Calculations on the (100) surface of Ga5PSb4 (Imm2) (8.5 Å film) with GGA-PBEsol yield an ionization energy of 4.69 eV.

Calculations on Ge3C5 (Cm) with GGA-PBEsol yield a hole mass (harmonic mean over directions) of 0.461 m_e.

Calculations on a neutral cobalt-on-titanium antisite defect (CoTi) (site 1 of 2) in AlGaCo2Ir2Ti2 (P-4m2) (32-atom cell, from the pure elements) with PET-OMat-S (machine-learned potential) yield a defect formation energy of 2.15 eV.

With GGA-PBEsol, we obtain for a neutral ruthenium-on-titanium antisite defect (RuTi) (site 3 of 3) in Ti3Ta2NbRu6 intermetallic (P4mm) (24-atom cell, from the pure elements) a defect formation energy of 2.42 eV.

With GAM, we obtain for the (11-20) surface of scandium zirconium tin carbide ScZrSnC (P63mc) (6.7 Å film) a work function of 3.06 eV.

With GGA-PBEsol, we obtain for a cobalt atom occupying a silicon lattice site (CoSi) (site 1 of 3) in niobium silicide Nb5Si3 (Fmmm) (1 in 12) a density of states within about 0.4 eV of the Fermi level of 0.500 states/eV per atom.

With HSE, we obtain for the (110) surface of titanium selenide Ti3Se4 (C2/m) (16.6 Å film) a work function of 4.58 eV.

With r²SCAN+SOC, we obtain for a neutral gallium vacancy defect (VGa) (next to 3 P) in Ga4NP2Sb (P3m1) (32-atom cell) a density of states within about 0.4 eV of the Fermi level of 0.131 states/eV per atom.

Calculations on a niobium atom occupying a copper lattice site (NbCu) in calcium copper oxide CaCuO2 (P4/mmm) (1 in 8) with GGA-PBEsol yield a substitution energy of -3.33 eV.

With GGA-PBEsol, we obtain for the lanthanum scandium titanium oxide La2ScTiO6 (P21/c) an energy of formation of -3.44 eV/atom.

With optB88-vdW, we obtain for an arsenic atom occupying a germanium lattice site (AsGe) (next to 3 In) in barium indium germanide Ba3In2Ge4 (C2/m) (1 in 12) a density of states within about 0.4 eV of the Fermi level of 0.303 states/eV per atom.

With r²SCAN+rVV10+SOC, we obtain for a neutral Ga-on-Zr antisite in Zr4ZnGa (I422) (24-atom cell, from the pure elements) (remark: doubtful: it includes the strain energy of another functional's geometry) a defect formation energy of 0.50 eV.

With r²SCAN, we obtain for ZrAg3KSeS3 (R3m) a bulk modulus of 28 GPa.

With optB88-vdW, we obtain for a neutral C interstitial in Y3Pd8Cu (Cm) (36-atom cell) a density of states within about 0.4 eV of the Fermi level of 0.455 states/eV per atom.

Calculations on a gallium atom occupying a silicon lattice site (GaSi) in MgSr2BaSi2O8 (P-3m1) (1 in 6) with r²SCAN yield a net spin moment of the cell of 1 μB and a largest spin moment on one atom of 0.287 μB.

Calculations on a neutral bromine vacancy defect (VBr) in NaCs2AsBr6 (Fm-3m) (30-atom cell, from the pure elements) with HSE (remark: doubtful: it includes the strain energy of another functional's geometry) yield a defect formation energy of 2.00 eV.